According to DFT (PBEsol), tetragonal Cs2CdCl2Br2 (No. 139) has a lowest ω_opt(Γ) (< 0 if imaginary) of 38.49 1/cm, a mean electronic dielectric constant ε∞ of 3.208, a mean long-wavelength refractive index of 1.791 and a double refraction (ne − no) of -0.004.